| Formula | Symmetry | Case | Functional | Remark | Result |
|---|---|---|---|---|---|
| Rb5Cl4I | No. 139 | - | DFT-r2SCAN | - | reciprocal of the direction-averaged inverse hole effective mass 1.113 m₀ |
| scheelite lutetium orthovanadate | - | - | DFT-r2SCAN | - | reciprocal of the direction-averaged inverse hole effective mass 2.073 m₀ |
| ZrSn2S2Se4 | No. 12 | - | r2SCAN+D3(BJ) | doubtful | reciprocal of the direction-averaged inverse hole effective mass 0.391 m₀ |
| BiSO3F | P21/m | - | DFT-r2SCAN | doubtful | reciprocal of the direction-averaged inverse hole effective mass 1.703 m₀ |
| Pb2CdO2Cl2 | No. 12 | atomically thin sheet, 1 monolayer | optB88-vdW | - | reciprocal of the direction-averaged inverse hole effective mass 2.232 m₀ |
| In2Ga2BAs5 | Cm | - | DFT-r2SCAN | - | reciprocal of the direction-averaged inverse hole effective mass 0.085 m₀ |
| Ge2SnSiO8 | No. 2 | - | WC | - | reciprocal of the direction-averaged inverse hole effective mass 1.344 m₀ |
| SrCaGe | No. 216 | - | DFT-PBEsol | - | reciprocal of the direction-averaged inverse hole effective mass 0.495 m₀; GH 19.47 GPa; E_VRH 48.87 GPa; C11 73.67 GPa; C12 13.08 GPa |
| cadmium chloride | No. 166 | atomically thin sheet, 3L | r2SCAN+D3(BJ) | doubtful | reciprocal of the direction-averaged inverse hole effective mass 4.478 m₀ |
| Pb2SnSeTe2 | No. 156 | - | DFT-HSE06 | doubtful | reciprocal of the direction-averaged inverse hole effective mass 0.099 m₀ |
| Ge4SSe3 | No. 11 | atomically thin sheet, 2L | rVV10 | - | reciprocal of the direction-averaged inverse hole effective mass 0.416 m₀ |
| Pt3SeS5 | No. 8 | - | r2SCAN+D3(BJ) | doubtful | reciprocal of the direction-averaged inverse hole effective mass 1.030 m₀ |
| In2SeS | No. 44 | atomically thin sheet, 1 monolayer | r2SCAN+D3(BJ) | doubtful | reciprocal of the direction-averaged inverse hole effective mass 4.093 m₀ |
| HgZn3Se4 | No. 156 | - | N12 | doubtful: the gap is so narrow that the bands may be inverted | reciprocal of the direction-averaged inverse hole effective mass 0.151 m₀ |
| V2CdCl6 | No. 12 | atomically thin sheet, 1 monolayer | DFT-HSE06 | not the ground state; doubtful | reciprocal of the direction-averaged inverse hole effective mass 4.934 m₀ |
| K2Sr2Ge2O7 | No. 147 | - | mBEEF | doubtful | reciprocal of the direction-averaged inverse hole effective mass 4.630 m₀ |